Q: What does DFT (PBEsol) give for the band of the Ru-F stretch of F bonded to Ru and W (mixed with the Ru-W stretch of W bonded to four F and three Ru; one mode per cell) at the reacting site before the step WF4* → WF3* + F* (earlier: WF6 dissociates at its bond to F, then the fragment gives F to the face) on bare Ru(0001) (1.0 nm² cell) (remark: such values missed their lab check in r2SCAN+rVV10)?
A: The harmonic wavenumber is 304 cm-1.

Task: estimate the DFT (PBEsol) result for the band of the O-H stretch of weakly hydrogen-bonded OH bonded to Si (one mode per cell) at the reacting site before the step O-H* + O-Ru(C5H5)* → (O)2Ru* + CpH (earlier: RuCp2 binds at O-H and loses Cp as CpH) on amorphous SiO2 with 4.1 OH/nm² (1.5 nm² cell) (remark: such values missed their lab check in r2SCAN+rVV10; one small patch, and a learned potential made the glass).
Answer: harmonic wavenumber 3616 cm-1

Task: estimate the DFT (PBEsol) result for the band of the Si-N stretch of NH2 bonded to Si (the higher in wavenumber of 2 such; 2 modes per cell) at the reacting site after the step N-H* + Hf(NMe2)4 → N-Hf(NMe2)3* + HNMe2 on β-Si3N4(0001) with 6.0 NH2 and 6.0 NH per nm² (1.5 nm² cell) (remark: such values missed their lab check in r2SCAN+rVV10; the product may have lower forms).
Answer: harmonic wavenumber (intensity-weighted mean) 846 cm-1

Task: estimate the HSE06 hybrid DFT result for the complex formed by the S vacancy and N replacing S in 2H-MoS2 (P63/mmc, no. 194) (2H polytype, at the measured lattice, charge 0, Cs but nearly C3v symmetry, local vibrational mode: the highest of 3).
Answer: harmonic wavenumber 703 cm-1

Task: estimate the rev-vdW-DF2 result for the band of the N-H stretch of weakly hydrogen-bonded NH bonded to Al and Hf (one mode per cell) at the reacting site before the step N-H* + N-Hf(NH2)3* → (N)2Hf(NH2)2* + NH3 (earlier: HfCl4 binds at N-H and loses Cl as HCl, then NH3 replaces the grafted group's Cl with NH2, releasing HCl (three times)) on AlN(10-10) passivated with one NH2 group on every outermost Al and one H atom on every outermost N (0.9 nm² cell).
Answer: harmonic wavenumber 3317 cm-1

Task: estimate the DFT (PBEsol) result for the band of the Si-O stretch of OH bonded to Si (mixed with the motion of the slab's own bonds; the lower in wavenumber of 2 such; 7 modes per cell) at the reacting site before the step O-H* + HfCl4 → O-HfCl3* + HCl on OH-terminated Si(111) (one OH per surface Si atom) (1.2 nm² cell) (remark: an idealized termination).
Answer: harmonic wavenumber (intensity-weighted mean) 783 cm-1

Task: estimate the DFT (PBEsol) result for the band of the bend of OH bonded to Ga and In (one mode per cell) at the reacting site after the step O-H* + Si2Cl6 → O-Si(SiCl3)Cl2* + HCl (SiCl3 = trichlorosilyl) on amorphous InGaZnO4 with 6.9 OH/nm² (1.2 nm² cell) (remark: such values missed their lab check in r2SCAN+rVV10; one small patch, and a learned potential made the glass; the product may have lower forms).
Answer: harmonic wavenumber 961 cm-1

Task: estimate the r²SCAN+rVV10 result for the band of the antisymmetric deformation of CH3 bonded to two Rh (the lower in wavenumber of 2 such; one mode per cell) at the reacting site before the step Me* + H* → CH4 (earlier: CH4 dissociates at a bond to H) on adsorbate-free Rh(111) (1.0 nm² cell) (remark: such values missed their lab check in r2SCAN+rVV10).
Answer: harmonic wavenumber 1247 cm-1 and harmonic wavenumber with D in place of H 903 cm-1

Task: estimate the r2SCAN meta-GGA result for the complex formed by a Be interstitial defect and As replacing N in GaN (charge +2, Cs symmetry, local vibrational mode: the 6th highest of 7, in a phonon gap) (remark: its lab check passed, but had no case like this).
Answer: harmonic wavenumber 426 cm-1 and harmonic wavenumber (¹⁵N in place of ¹⁴N at an N 1.71 Å from the defect's Be) 421 cm-1

Q: What does r²SCAN+rVV10 give for the band of the bend of CH bonded to two C and Ru (mixed with the C-C stretch of CH bonded to two C and Ru; wag of CH2 bonded to two C; the highest in wavenumber of 7 such; 2 modes per cell) at the reacting site after the step Ru(chd)(CO)3 → Ru(chd)(CO)2* + CO (chd = 1,3-cyclohexadiene) on α-Al2O3(0001) (hydroxylated, bridging OH: 15.3 nm⁻²) (1.4 nm² cell) (remark: such values missed their lab check in r2SCAN+rVV10; the product may have lower forms)?
A: The harmonic wavenumber (intensity-weighted mean) is 1427 cm-1.

Q: What does r²SCAN+rVV10 give for a gain peak (mostly the antisymmetric deformation of CH3 bonded to Si; the higher in wavenumber of 2 such) in the infrared difference spectrum (after less before, reacting groups only, field normal to the surface, 20 cm-1 line width) of the step O-H* + SiMe3(NMe2) → O-SiMe3* + HNMe2 on (111)-oriented bixbyite Y2O3 with a hydroxylated surface (bridging OH: 3.1 nm⁻²) (1.9 nm² cell) (remark: such values missed their lab check in r2SCAN+rVV10; the product may have lower forms)?
A: The harmonic wavenumber is 1484 cm-1.

Q: What does HSE06 at r²SCAN's lattice give for the complex formed by the Se vacancy and Li replacing Zn in ZnSe (charge -1, C3v symmetry, local vibrational mode: the only one, 2-fold degenerate) (remark: the structure may be metastable in r2SCAN)?
A: The harmonic wavenumber (64-site cell, one k-point) is 374 cm-1.